First-principles data

Calculations on MnBO3 (P21/c) with r2SCAN+U yield a net magnetization of 0.80 μB/atom.
With r2SCAN+U, we obtain for KCoO2 (C2/c) a volumetric mass density of 3.24 g/cm3. Measurements on KCoO2 (tetragonal, P4/nmm) find a density of 3.65 g/cm³ (powder, directly measured, not X-ray density).
Calculations on GaBP2O8 (I-4) with G0W0@r2SCAN, before the exciton yield a calculated fundamental gap from G0W0 without electron–hole interaction of 9.32 eV.
Calculations on EuClF (P4/nmm) with r2SCAN+rVV10 yield a volumetric mass density of 6.01 g/cm3, an energy relative to the most stable decomposition products of -59 meV per atom and a cohesive energy Ec of 5.11 eV/atom.